DFT results

| Compound | Space group | Method | Result |
|---|---|---|---|
| Pd9Al2Sn | No. 123 | r²SCAN | unscreened Drude plasma energy 4.23 eV; minimum unscreened plasma energy over polarizations 4.03 eV; LSPR quality factor −ε′/ε″ (λ = 633 nm) 0.12; percentage of solar radiation absorbed by an opaque slab 38 %; visible light transmission (VLT) through a 10 nm film 16 %; width of the photon-energy range with hyperbolic dispersion 0.00 eV |
| ScZn2Ga3 | No. 65 | r²SCAN | Sc 3d projected DOS at the Fermi level (states/eV per Sc atom) 0.67; Zn 3d projected DOS at the Fermi level (states/eV per Zn atom) 0.012; Ga 4s projected DOS at the Fermi level (states/eV per Ga atom) 0.039; Ga 4p projected DOS at the Fermi level (states/eV per Ga atom) 0.25 |
| Sr3ZnRu2O9 | P-3m1 | r²SCAN + SOC | MCA constant 0.24 MJ/m³; magnetic anisotropy energy (MAE) 0.14 meV per magnetic atom |
| La2Rh3In5 | No. 36 | r²SCAN | number of 5d electrons per lanthanum atom in filled states 2.2; barycentre of the filled part of the La 5d band referenced to the Fermi energy -2.46 eV; number of 4f electrons per lanthanum atom in filled states 0.2; barycentre of the filled part of the La 4f band referenced to the Fermi energy -1.62 eV; number of 4d electrons per rhodium atom in filled states 8.4; barycentre of the filled part of the Rh 4d band referenced to the Fermi energy -2.13 eV |
| HoNiSb2 | P4/nmm | r²SCAN | atomic volume 21.9 Å^3/atom |
| C4H8N4 | No. 14 | r²SCAN + SOC | r2SCAN band gap with spin-orbit coupling 5.22 eV |
| PbSnWO6 | No. 163 | r²SCAN shifted to the HSE06 gap | computed energy difference ΔE (absorption onset minus band gap) 1.11 eV; E_onset (direct absorption, α = 10/μm) 3.81 eV; direct absorption coefficient at 589 nm 0.00 per μm; ideal solar cell efficiency η (thickness L = 0.5 μm, direct absorption) 3.0 % |
| YCo2Ga2 | No. 129 | r²SCAN | N(EF) 0.69 per eV per atom |
| Sr2Pt4P3 | No. 119 | r²SCAN | computed band gap including spin-orbit coupling 0.00 eV |
| KTlS3 | Cmc21 | r²SCAN+rVV10 | electron effective mass m* 0.40 mₑ |
| Li4OsTcO6 | No. 5 | HSE06 | computed band gap 1.90 eV |
| C16H18S2 | No. 2 | r²SCAN+rVV10 | dE_g/dP -186 meV/GPa; computed hydrostatic deformation potential of the gap (dE_g/dlnV) 2.02 eV; computed dE_g^dir/d ln V 2.03 eV; B 10.9 GPa |